Calculated properties

r2SCAN shifted to the HSE06 gap gives GdLu7O12 (I212121) an index of refraction for a-polarized light (589 nm) of 1.97, a refractive index n along [010] at λ = 589 nm of 1.96 and a real part of the refractive index for E ∥ c at 589 nm of 1.97.
r2SCAN shifted to the HSE06 gap predicts that matlockite-type BaClF (P4/nmm, No. 129) has a refractive index for 589 nm light polarised normal to the c axis of 1.70 and a real part of the refractive index for E ∥ c at 589 nm of 1.69. Measurements on it find a refractive index of 1.64 (at 589 nm, in the basal plane, 298 K) and a refractive index of 1.633 (at 589 nm, along c, 298 K).
r2SCAN+rVV10 shifted to the HSE06 gap predicts that triclinic C10H12Br10S8 (P-1, No. 2) has a principal refractive index at 589 nm (12° from b) of 1.76, a refractive index n at 42° from [100] (λ = 589 nm) of 2.54 and a refractive index at 589 nm at 27° to the c axis of 3.00.
r2SCAN shifted to the HSE06 gap predicts that wittichenite (BiCu3S3) has an index of refraction for a-polarized light (589 nm) of 3.57, a refractive index n along [010] at λ = 589 nm of 3.60 and a real part of the refractive index for E ∥ c at 589 nm of 3.86.
r2SCAN shifted to the HSE06 gap+SOC gives trigonal PbMg2Cl6 (P-31m, No. 162) a refractive index for 589 nm light polarised normal to the c axis of 1.92 and a real part of the refractive index for E ∥ c at 589 nm of 1.93.
r2SCAN shifted to the HSE06 gap gives tetragonal CaAgZnF6 (P42nm, No. 102) a refractive index for 589 nm light polarised normal to the c axis of 1.77 and a real part of the refractive index for E ∥ c at 589 nm of 1.66.
r2SCAN shifted to the HSE06 gap gives orthorhombic Cs2UAs2O9 (Pmmn, No. 59) an index of refraction for a-polarized light (589 nm) of 1.68, a refractive index n along [010] at λ = 589 nm of 1.66 and a real part of the refractive index for E ∥ c at 589 nm of 1.73.
r2SCAN shifted to the HSE06 gap+SOC gives rhombohedral CsTlIBr (R3m, No. 160) a refractive index for 589 nm light polarised normal to the c axis of 2.04 and a real part of the refractive index for E ∥ c at 589 nm of 2.06.
r2SCAN shifted to the HSE06 gap gives monoclinic Ca3Cu3(AsO4)4 (C2, No. 5) a refractive index at 589 nm at 12° to the c axis of 1.73, a refractive index n along [010] at λ = 589 nm of 1.77 and a refractive index n at 15° from [100] (λ = 589 nm) of 1.82.
r2SCAN shifted to the HSE06 gap predicts that orthorhombic CuTa2O6 (Imm2, No. 44) has an index of refraction for a-polarized light (589 nm) of 2.23, a refractive index n along [010] at λ = 589 nm of 2.32 and a real part of the refractive index for E ∥ c at 589 nm of 2.07.
r2SCAN+U shifted to the HSE06 gap predicts that monoclinic CsMo2O3(PO4)2 (P21/c, No. 14) has a refractive index at 589 nm at 21° to the c axis of 1.87, a refractive index n along [010] at λ = 589 nm of 1.89 and a refractive index n at 35° from [100] (λ = 589 nm) of 1.96.
r2SCAN shifted to the HSE06 gap predicts that monoclinic SrLa2IrO6 (P21/c, No. 14) has a refractive index n along [010] at λ = 589 nm of 1.72, a refractive index approximately perpendicular to (001) at a wavelength of 589 nm of 1.91 and a refractive index n at 7° from [100] (λ = 589 nm) of 2.14.
r2SCAN shifted to the HSE06 gap predicts that triclinic CuPH2Se4 (P1, No. 1) has a principal refractive index at 589 nm (37° from b) of 2.79, a refractive index n at 34° from [100] (λ = 589 nm) of 2.94 and a refractive index at 589 nm at 53° to the c axis of 3.10.
r2SCAN+U+rVV10 shifted to the HSE06 gap predicts that monoclinic FeBr2 (C2/m, No. 12) has a refractive index at 589 nm at 9° to the c axis of 2.02, a refractive index at 589 nm for light polarized almost perpendicular to the bc plane of 2.09 and a refractive index n along [010] at λ = 589 nm of 2.13.
r2SCAN shifted to the HSE06 gap+SOC predicts that rhombohedral Ba3Bi(BO3)3 (R-3, No. 148) has a refractive index for 589 nm light polarised normal to the c axis of 1.92 and a real part of the refractive index for E ∥ c at 589 nm of 1.97.
r2SCAN+U+rVV10 shifted to the HSE06 gap gives monoclinic Rb2CrI5 (Cm, No. 8) a refractive index n at 24° from [100] (λ = 589 nm) of 2.00, a refractive index at 589 nm at 57° to the c axis of 2.21 and a principal refractive index at 589 nm (37° from b) of 2.24.
r2SCAN shifted to the HSE06 gap predicts that orthorhombic CaMnOSe (Cmc21, No. 36) has an index of refraction for a-polarized light (589 nm) of 2.43, a refractive index n along [010] at λ = 589 nm of 2.30 and a real part of the refractive index for E ∥ c at 589 nm of 2.29.
r2SCAN shifted to the HSE06 gap predicts that orthorhombic CsZn2AsH2 (Cmcm, No. 63) has an index of refraction for a-polarized light (589 nm) of 2.25, a refractive index n along [010] at λ = 589 nm of 2.37 and a real part of the refractive index for E ∥ c at 589 nm of 2.41.
r2SCAN shifted to the HSE06 gap+SOC predicts that hexagonal SrBi2O(BO3)2 (P63/m, No. 176) has a refractive index for 589 nm light polarised normal to the c axis of 2.30 and a real part of the refractive index for E ∥ c at 589 nm of 2.20.
r2SCAN+U shifted to the HSE06 gap predicts that monoclinic Cs4CeF7 (C2/m, No. 12) has a refractive index n along [010] at λ = 589 nm of 1.46, a refractive index approximately perpendicular to (001) at a wavelength of 589 nm of 1.47 and a refractive index n at 8° from [100] (λ = 589 nm) of 1.48.
r2SCAN shifted to the HSE06 gap gives tetragonal CsClF4 (I4/mcm, No. 140) a refractive index for 589 nm light polarised normal to the c axis of 1.55 and a real part of the refractive index for E ∥ c at 589 nm of 1.71.
r2SCAN+U shifted to the HSE06 gap predicts that trigonal ScInW2O8 (P-3m1, No. 164) has a refractive index for 589 nm light polarised normal to the c axis of 1.96 and a real part of the refractive index for E ∥ c at 589 nm of 1.98.
r2SCAN+rVV10 shifted to the HSE06 gap predicts that Ba2SrCaSe4 (P2/m) has a refractive index n along [010] at λ = 589 nm of 2.33, an index of refraction for a-polarized light (589 nm) of 2.33 and an index of refraction at 589 nm for light polarized perpendicular to the ab-plane of 2.35.
r2SCAN+rVV10 shifted to the HSE06 gap predicts that orthorhombic C4H8Cl4O2Te (Cmcm, No. 63) has an index of refraction for a-polarized light (589 nm) of 2.05, a refractive index n along [010] at λ = 589 nm of 1.83 and a real part of the refractive index for E ∥ c at 589 nm of 1.94.
r2SCAN shifted to the HSE06 gap gives trigonal KMnNpO6 (P312, No. 149) a refractive index for 589 nm light polarised normal to the c axis of 2.29 and a real part of the refractive index for E ∥ c at 589 nm of 1.92.
r2SCAN+rVV10 shifted to the HSE06 gap gives monoclinic C5H9NO2PbS (P21, No. 4) a refractive index at 589 nm for light polarized almost perpendicular to the bc plane of 1.91, a refractive index at 589 nm at 4° to the c axis of 2.02 and a refractive index n along [010] at λ = 589 nm of 2.04.
r2SCAN shifted to the HSE06 gap+SOC gives rhombohedral K3Na3PbCl8 (R-3m, No. 166) a refractive index for 589 nm light polarised normal to the c axis of 1.72 and a real part of the refractive index for E ∥ c at 589 nm of 1.71.
r2SCAN+U shifted to the HSE06 gap predicts that rhombohedral Ni5V(PO4)6 (R3, No. 146) has a refractive index for 589 nm light polarised normal to the c axis of 1.92 and a real part of the refractive index for E ∥ c at 589 nm of 1.76.
r2SCAN shifted to the HSE06 gap+SOC predicts that orthorhombic Tl(H2)(SH) (Pmc21, No. 26) has an index of refraction for a-polarized light (589 nm) of 2.47, a refractive index n along [010] at λ = 589 nm of 2.14 and a real part of the refractive index for E ∥ c at 589 nm of 2.36.
r2SCAN shifted to the HSE06 gap predicts that ZrTiPd2Sn2 (Pm) has a refractive index at 589 nm at 12° to the c axis of 4.93, a refractive index n along [010] at λ = 589 nm of 5.10 and a refractive index n at 31° from [100] (λ = 589 nm) of 4.99.
r2SCAN+rVV10 shifted to the HSE06 gap predicts that Fr5AgO2Se (P4/mmm) has a refractive index for 589 nm light polarised normal to the c axis of 2.03 and a real part of the refractive index for E ∥ c at 589 nm of 2.10.
r2SCAN+rVV10 shifted to the HSE06 gap gives triclinic C22H20CdN6O10 (P-1, No. 2) a refractive index n at 48° from [100] (λ = 589 nm) of 1.52, a principal refractive index at 589 nm (36° from b) of 1.94 and a refractive index n at 43° from [100] (λ = 589 nm) of 2.21.